{"compound": "cubic trihafnium tetranitride", "space_group": "I-43d", "system": "arsenic-on-nitrogen substitution, 1 out of 16", "method": "DFT (r2SCAN)", "remark": "doubtful", "mean dopant-site bond length (CN = 9) [Å]": 2.721}
{"compound": "CaMgAl", "space_group": "P-62m", "system": "indium-on-aluminum substitution (next to 6 Ca and 3 Mg), 1 out of 9", "method": "DFT (r2SCAN)", "mean dopant-site bond length (CN = 9) [Å]": 3.181, "lattice volume change on a per-atom basis [%]": 0.698}
{"compound": "Ba₂LaRuO₆", "space_group": "R-3", "system": "tungsten-on-barium substitution, 1 out of 8", "method": "DFT (r2SCAN)", "remark": "not the ground state", "mean dopant-site bond length (CN = 9) [Å]": 2.405, "lattice volume change on a per-atom basis [%]": -0.337}
{"compound": "SrAu4Zn6", "space_group": "P-6m2", "system": "Cd substituting for Au (9-fold site), 12.5% Cd", "method": "DFT (r2SCAN)", "mean dopant-site bond length (CN = 9) [Å]": 2.722, "lattice volume change on a per-atom basis [%]": 1.233}
{"compound": "V₄AlSe₈", "space_group": "F-43m", "system": "tin-on-vanadium substitution, 1 out of 8", "method": "DFT (r2SCAN)", "mean dopant-site bond length (CN = 9) [Å]": 2.964}
{"compound": "Cs3HSe2O8", "space_group": "C2/m", "system": "K substituting for Cs (9-fold site), 1 in 6", "method": "hybrid DFT (HSE06)", "remark": "doubtful: the result may have an error that comes from the set-up or the analysis", "mean dopant-site bond length (CN = 9) [Å]": 3.155}
{"compound": "Mg5AgZn2", "space_group": "I4/mcm", "system": "Cd substituting for Zn, 12.5% Cd", "method": "DFT (r2SCAN)", "mean dopant-site bond length (CN = 9) [Å]": 2.851, "lattice volume change on a per-atom basis [%]": 1.324}
{"compound": "LaCuO₃", "space_group": "R-3c", "system": "scandium-on-lanthanum substitution, 1 out of 8", "method": "DFT (r2SCAN)", "remark": "doubtful: the result may have an error that comes from the set-up or the analysis", "mean dopant-site bond length (CN = 9) [Å]": 2.476}